compound & space group & functional & energy of formation [eV/atom] \\
\hline
triclinic Cs5Tl3Ni8Cr12O48 & P1 & r2SCAN+U & -1.69 \\
orthorhombic Li3CaMgGe4 & Amm2 & r2SCAN & -0.23 \\
tetragonal La3TiN4F & I4/mcm & r2SCAN & -2.06 \\
monoclinic Ti2Ta2O9 & P2/m & r2SCAN & -3.18 \\